First-principles data

Formula	Symmetry	Case	Theory	Remark	Result
substitutional Sb on the Si site near the Si(001) surface covered with Si4O5N2	-	layer: amorphous Si4O5N2, distance from interface 2: 1.2 Å, bonded atoms: 1 N + 3 O	HISS	one site in one model; one charge is only metastable; not converged with the cell's size; the same calculation in HSE06 missed its lab check	defect level (0/-1) above EV of silicon 1.51 eV
reaction SiCl* → Cl* + Si* on Si-terminated TaSi2(10-12) precovered with 11.8 Si per nm²	-	periodic surface cell of 1.53 square nanometres	RPBE//rev-vdW-DF2	not checked against measurements; the surface itself rearranges; the layer rearranges into a higher form than its reference, and a lower one may exist	reaction energy with each species adsorbed separately -0.23 eV
gaseous PhEt	-	name: ethylbenzene	G0W0@ωB97X-D3(BJ)//ωB97X-D3(BJ)	not checked against measurements	ionization energy of occupied level 14, counted from the highest, degenerate levels grouped 20.7 eV; ionization energy of occupied level 15, counted from the highest, degenerate levels grouped 23.2 eV; ionization energy of occupied level 16, counted from the highest, degenerate levels grouped 24.7 eV; ionization energy of occupied level 17, counted from the highest, degenerate levels grouped 26.5 eV
TaN(100) (cubic, clean, distorted)	-	C atom (bonded to 2 H and 2 C) of intact adsorbed EtCOOH, coverage 0.65 × 10¹⁴ cm⁻²	r2SCAN+rVV10	the thin slab distorts; the surface is metastable, as it has a lower form; at best metastable, as a reacted form is lower	interatomic distance between bonded C and H atoms 1.09 angstrom; C-C bond length (min) 1.51 angstrom; longest C–C bond 1.52 angstrom; vertical distance above the highest heavy atom of the adsorbate-free surface 2.8 angstrom
interfacial Si dangling bond (O₂Si back-bonds) at the Si(111)/SiO2 interface	-	1.4 Å into the amorphous SiO2 from interface 1, total charge 0, reaction: Si• + NH3 → Si-NH2 + H	LC-ωPBE + transition-state theory with a kT/h prefactor	one path at one site in one model; the bonds that change differ from those named; the released atom ends up bonded, not free; only one step of a longer route, starting from an intermediate; not checked against measurements	log10 kr (s⁻¹, ZPE-corrected, T = 125 °C) 7.7; log10 kr (s⁻¹, ZPE-corrected, T = 400 °C) 10.1
Mg/Zr co-substituted wurtzite-type AlN with cation fractions x_Mg = 12.5% and x_Zr = 12.5% and the dopants segregated into completely filled [0001] columns	-	stress-free Al36Mg6Zr6N48 supercell, coherent polarization reversal via the layered hexagonal structure	PBEsol	not checked against measurements	ferroelectric switching barrier 120.0 meV per formula unit; energy of the switched state referenced to the as-built state, dopants staying on the same sites 4.1 meV per formula unit; half the switched polarization along c 113.7 μC/cm2
fluorinated rutile TiO2(110) (reconstructed, terminal and bridging F) with 2.6 O per nm² each replaced by 2 F	-	in-plane supercell area: 1.15 nm2	r2SCAN+rVV10	a rebuilt layer, which a real surface needn't reach; sensitive to the slab's thickness	surface-modification-induced change in vacuum level relative to the electrostatic potential at the slab center 0.10 eV
rutile germanium oxide	-	Al-Ga pair (Al_Ge–Ga_Ge), charge -1, spin 1/2, about Cs symmetry, nucleus: Al with 6 O at 1.84 to 1.98 Å, part of the defect, 1.98 Å from the atom with the most spin	DD-PBE0 on HSE06 geometries	the isotropic part lacks core polarization	²⁷Al isotropic hyperfine coupling constant -13.7 MHz; b(²⁷Al) = (A∥ − A_iso)/2 1.02 MHz
Ga grain-boundary diffusion in fcc Rh along the Σ5 (210)[001] symmetric tilt boundary	-	-	RPBE	the same calculation in r2SCAN missed its lab check	vacancy-mediated migration barrier of substitutional Ga on Rh sites along [001], as an Ga–vacancy pair 1.07 eV; vacancy-mediated migration barrier of substitutional Ga on Rh sites along [1-20], as an Ga–vacancy pair 1.34 eV; Em(Ga_i) along [001], interstitial or interstitialcy 1.09 eV; Em(Ga_i) along [1-20], interstitial or interstitialcy 1.58 eV
ZB gallium(III) arsenide	-	Au-for-Ga substitution, μ_tot(q = 0) = 2 μB, μ_tot(q = -1) = 1 μB	HSE06 + one-dimensional multiphonon theory	the spin is unsure; from an extrapolated curve; other routes probably dominate; such values missed their lab check badly, and real capture can be far faster	direct multiphonon-emission cross section for valence-band hole capture at room temperature, q = -1 3.7e-16 cm²; direct multiphonon-emission cross section for valence-band hole capture at 150 K, q = -1 2e-17 cm²; direct multiphonon-emission cross section for valence-band hole capture at 450 K, q = -1 1.7e-15 cm²; nonradiative hole capture coefficient at room temperature, direct multiphonon emission, for a centre initially in charge state -1 5.7e-09 cm³/s; local Arrhenius activation energy of the cross-section for capturing a hole at charge -1, near 300 K 0.11 eV
amorphous mixed oxide of indium, gallium and zinc in the atomic proportions 10:1:1	-	O atom (bonded to 1 In and 2 Ga; 3.81 Å from the defect) at an O vacancy with one H 2.3 Å away (charge -1; as H on metal; the missing O was bonded to 3 In; the metals nearest to the vacant site are In at 1.5 Å, In at 1.9 Å, In at 2.3 Å, In at 3.1 Å and In at 3.5 Å)	LAK on r2SCAN geometries	such values missed their lab check; a learned potential made the glass; it may ionize in a larger cell; metals trap two of the electrons, and in HSE06 such forms are almost never as stable as charge +1	¹⁷O quadrupole coupling constant (C_Q) 4.98 MHz
quartz (silicon dioxide)	P3221	C-Sn pair (C_O–Sn_Si), minimum-energy configuration at every charge state	r2SCAN	the spin is unsure; its two charges lie on unlike sites or axes; not checked against measurements	(0/−) charge transition level above the VBM 3.43 eV; pressure coefficient of the (0/-1) charge transition level with respect to the valence band edge 9 meV/GPa; pressure dependence of the (0/-1) level depth below EC, d(EC − ET)/dP 84 meV/GPa
amorphous mixed oxide of indium, gallium and zinc in the atomic proportions 1:1:2	-	O atom (of a hydroxyl; neighbours Ga at 1.87 Å (which has 4 O), In at 2.16 Å (5 O); H at 1.006 Å; 1.01 Å from the defect) at interstitial H (charge +1; as a hydroxyl; nearest metals Ga at 2.5 Å, Zn at 2.6 Å, Ga at 2.7 Å, In at 2.7 Å and In at 2.8 Å), broadened by 1 eV, energy scale aligned to the experimental peak of ZnO	r2SCAN with a full core hole	not checked against measurements; a learned potential made the glass; includes a lasting rearrangement of the glass	O K-edge XAS peak cross-section (1st of 2 peaks) 0.78 Mb; absolute height of the 2nd of 2 peaks in the oxygen K-edge absorption spectrum 1.64 Mb
PdSi	Pnma	(100) surface, MnP-type structure, axes b < a < c, 16.7 Å slab, relaxed in the 1×1 cell, a corrugated cut whose sides interlock by 0.03 Å, with Pd outermost on both sides, for the outermost Si atom	r2SCAN	-	atomic displacement along the outward surface normal from the bulk-truncated position 0.09 angstrom; in-plane displacement from the bulk position 0.10 angstrom; Bader effective charge Q 0.31 e; closest Si-Pd contact 2.47 angstrom
CoCp(CO)2 adsorbed on a free monolayer of WSe2	-	non-dissociative adsorption, θ = 0.66 nm⁻²	r2SCAN+rVV10	-	minimum nonbonded Co(ads)···Se(surf) distance 4.02 angstrom
a-InGaZnO4 (cooling rate 270 K/ps)	-	O atom (bonded to 4 In; to 4 In and 1 Zn without the defect; 3.99 Å from the defect) at an O vacancy with one H 2.1 Å away (charge -1; as H on metal; the missing O was bonded to 1 Ga and 3 Zn; the metals nearest to the vacant site are Ga at 1.7 Å, Zn at 1.8 Å, Zn at 2.0 Å, Zn at 2.6 Å and Zn at 2.7 Å)	r2SCAN	not checked against measurements; a learned potential made the glass; it may ionize in a larger cell; metals trap two of the electrons, and in HSE06 such forms are almost never as stable as charge +1; includes a lasting rearrangement of the glass; without the cell's charged background, about 0.2 eV higher per unit of positive charge; with the core hole its sign may differ	O 1s binding energy shift in the initial-state approximation, relative to the O mean in the pristine film 0.12 eV; initial-state O 1s core-level binding energy shift relative to the same atom in the defect-free structure -0.09 eV
ligand-exchange reaction SiH2F2 + SiH4 → SiH3F + SiH3F in the gas phase	-	-	r2SCAN-D4//ωB97X-D3(BJ)	not checked against measurements	ΔH_rxn at 298 K 29.3 kJ mol⁻¹
the reaction PCH3* → CH3* + P* on Al/Cu-terminated η2-CuAl(001) (axes b < c < a)	-	-	RPBE//rev-vdW-DF2	-	forward barrier Ea,fwd, referenced to the adsorbed reactant 1.23 eV
Si vacancy with added H near the interface of HfO2/SiO2 on Si(001)	-	d = 3.0 Å into Si, interface 1: upper Si(001)/SiO2	HISS	one site in one model; a nearby site is lower; a lower state of another sort isn't counted; not checked against measurements	ΔE_pass (molecular H2 reference, EF at Si midgap, negative if exothermic) -1.31 eV
adsorbate-free β-Ga2O3(010)	-	reaction Ga* + 3 HCl(g) + CH3CN(g) → Ga vacancy holding 3 H + GaCl3(CH3CN)(g) at a top Ga atom (originally bonded to 3 O), in-plane supercell area: 1.37 nm2	r2SCAN+rVV10	not checked against measurements; the surface is metastable, as it has a lower form	overall reaction energy per atom removed -4.91 eV
dissociation of cyclo[C(CO)CCHCHCH]* into cyclo[CCCHCHCH]* and CO* on Pt(111)	-	-	rev-vdW-DF2	not checked against measurements	reaction energy with each species adsorbed separately 0.05 eV
interstitial Mn in a-SiN:H with 20 at.% H	-	charge state +1, averaged over the lowest-energy site in each cell	r2SCAN	this method missed its lab check; the glass is a bond-switching model; charge or spin leaves the guest in some cells; the guest binds to a flaw of the glass in some cells	NN distance around Mn 1.68 angstrom
clean (-111)-oriented monoclinic HfO2 surface	-	N atom (in C6H18N3Zr; bonded to 2 C and Zr, and to Hf of the surface; one of 2 alike) of the adsorbed product of the step Zr(NMe2)4 → Zr(NMe2)3* + NMe2*, coverage 0.76 × 10¹⁴ cm⁻²	HSE06 ΔSCF on r2SCAN+rVV10 geometries	not checked against measurements; the product may have lower forms	N 1s core-electron binding energy shift (ΔCEBE) from N attached to 2 C and one Zr in gaseous Zr(N(CH3)2)4 0.51 eV
disilicon dinitride oxide (Si2N2O)	Cmc21	Sb-for-Si substitution, μ_tot(q = -1) = 0 μB, μ_tot(q = -2) = 1 μB	HSE06	one charge is never the lowest (negative U); the same atoms are lower as another defect; such values missed their lab check	Franck–Condon energy EFC in final charge state -1, from the ground-state geometry of initial charge state -2 1.70 eV; Huang–Rhys factor in charge state -1, starting from the geometry of charge state -2 57; energy of the effective phonon mode at charge -1, 1D configuration coordinate for the -1/-2 transition 26 meV; Franck–Condon energy EFC in final charge state -2, from the ground-state geometry of initial charge state -1 1.53 eV; Huang–Rhys factor in charge state -2, starting from the geometry of charge state -1 37; energy of the effective phonon mode at charge -2, 1D configuration coordinate for the -1/-2 transition 37 meV